{"formula": "orthorhombic AcLi₂O₆V₂", "sg": "Pmma", "xc": "r2SCAN meta-GGA", "calculated least direct gap [eV]": 0.24, "calculated band gap with spin-orbit coupling [eV]": 0.24}
{"formula": "tetragonal Fe₂NbRu₂Sn₂Ti", "sg": "P4̄m2", "xc": "r2SCAN meta-GGA", "bulk modulus [GPa]": 174}
{"formula": "LaGaAl", "sg": "P63/mmc", "case": "(10-13) surface", "xc": "r2SCAN meta-GGA", "surface energy [J/m2]": 1.2}
{"formula": "CaCu3O4", "sg": "Pm-3n", "xc": "HSE06 hybrid DFT", "calculated band gap [eV]": 2.4}
{"formula": "rhombohedral CoFe₂GeTe₂", "sg": "R3m", "xc": "r2SCAN meta-GGA", "gain of a spin spiral over the lowest collinear order [meV per magnetic atom]": 0.0, "twist of the spin spiral [° per nm]": 0, "angle from collinear of the spiral's nearest spins that turn [°]": 0.00}
{"formula": "GeRu2O5", "sg": "P21", "xc": "r2SCAN meta-GGA", "volume [Å³/atom]": 10}
{"formula": "rhombohedral Cr₅Ge", "sg": "R3̄m", "xc": "r2SCAN meta-GGA", "largest atomic moment [μB]": 2.93, "magnetisation [T]": 0.00, "size of the spin polarisation at Fermi level [%]": 0.00}
{"formula": "monoclinic Ag₂Cu₂O₅Se", "sg": "P2₁", "xc": "r2SCAN+rVV10", "largest atomic moment [μB]": 0.58, "magnetisation [T]": 0.00, "lead of parallel spins over the best other order [meV per magnetic atom]": -49}
{"formula": "Y2PtAs2", "sg": "P63mc", "xc": "r2SCAN meta-GGA", "volume [Å³/atom]": 22}
{"formula": "rutile MgF2", "sg": "P42/mnm", "experiment": "formation enthalpy -1123.4 kJ/mol (298 K)", "xc": "r2SCAN meta-GGA", "formation energy [eV/atom]": -3.8}
{"formula": "tetragonal Al₇Cu₆PdSe₁₄", "sg": "P4̄m2", "xc": "DFT (PBEsol)", "density [g/cm³]": 4.93, "energy above competing phases [meV/atom]": 41, "states at Fermi level [per eV per atom]": 0.12}
{"formula": "TiSi", "sg": "Cmcm", "xc": "the RPA on a reaction (on r2SCAN's orbitals)", "energy given off on taking up H2 by the RPA [eV per molecule]": 0.00}
{"formula": "cubic Be₄FeSi", "sg": "F4̄3m", "xc": "r2SCAN meta-GGA", "formation energy [eV/atom]": -0.2}
{"formula": "triclinic AlMoS₅Zr", "sg": "P1", "xc": "r2SCAN+rVV10", "formation energy [eV/atom]": -1.2}
{"formula": "monoclinic Ca₃Sb₄Y₂", "sg": "P2₁", "xc": "r2SCAN meta-GGA", "formation energy [eV/atom]": -1.3}
{"formula": "orthorhombic AlBiO₃", "sg": "Pcca", "xc": "r2SCAN meta-GGA", "magnetic moment [μB/atom]": 0.0}